Calculated properties

compound  symmetry  case  theory  cell volume per atom [Å³ per atom]
monoclinic Cu4CrSe5  #10  -  r2SCAN+rVV10  19.3
Ca4O3  P4/nmm  -  r²SCAN  17.2
orthorhombic Ba2Cu2Se3  #44  -  r²SCAN  30.7
tetragonal Mn3Ni14Be8Si3  #123  -  r²SCAN  9.8
orthorhombic Co4Ge5  #62  -  r²SCAN  13.9
hexagonal Mn5Ge3C  #193  -  r²SCAN  12.4
hexagonal ScFeSi  #189  -  r²SCAN  15.6
Mg3(PO4)2·8H2O  C2/c  -  r2SCAN+rVV10  8.2
Ba2LuO3(O2)  Cm  -  r²SCAN  16.6
WNiRu  Pnma  -  r²SCAN  13.3
Cu3MoO3  C2/m  no spin  r²SCAN  12.7
monoclinic Ge2S3F2  #3  -  r2SCAN+rVV10  20.9